Calculations on a Zn atom (neighbours O at 1.94, 1.97, 1.99 and 2.09 Å; nearest metal Zn at 2.94 Å; 2.28 Å from the defect) at interstitial H (charge +1; as a hydroxyl; nearest metals Zn at 2.3 Å, Zn at 2.3 Å, Zn at 2.5 Å, Zn at 2.5 Å and In at 2.6 Å) in amorphous In-Zn oxide (In:Zn = 1:3) with DFT (r2SCAN) (remark: such values missed their lab check; a learned potential made the glass) yield a ⁶⁷Zn NMR quadrupolar coupling parameter C_Q of 19.7 MHz and an electric-field-gradient (EFG) asymmetry η of 0.66.
Calculations on the band of the O-H stretch of OH bonded to Si (2 modes per cell) at the reacting site before the step O-H* + HfCl4 → O-HfCl3* + HCl on amorphous SiO2 surface with 4.1 OH groups per nm² (1.5 nm² cell) with DFT-PBEsol (remark: not checked against measurements; one small patch, and a learned potential made the glass) yield an IR intensity per cell with the field normal to the surface of 120 km/mol.
With transition-state theory on rev-vdW-DF2//r²SCAN+rVV10, we obtain for the reaction Hf(NMe2)4 → C8H23HfN4* + H* (by C-H scission; Hf(NMe2)4 = tetrakis(dimethylamido)hafnium) at a full inhibitor layer of CF3COOH (bound by CF3COOH → C2O2F3* + ½ H2; 6.3 per nm²) on bare Ru(0001) surface (1.57 nm² cell, gas at 10 Pa) (remark: not checked against measurements; a higher saddle may lie on the way; other bonds change too; the inhibitors move aside, over an unknown barrier; with estimated vibrations) a log k_b (base 10, backward reaction, s⁻¹) at 250 °C of -1.2 and a log10 of the fraction of impinging molecules that react at 250 °C of -35.7.
Calculations on the reaction Zr* + 4 F* → Zr vacancy + ZrF4(g) at a top Zr atom (originally bonded to 6 F) on ZrF4 in the amorphous phase (1.39 nm² cell) with RPBE//r²SCAN+rVV10 (remark: not checked against measurements; one site of one small amorphous model) yield a desorption energy of the volatile etch product of 1.33 eV.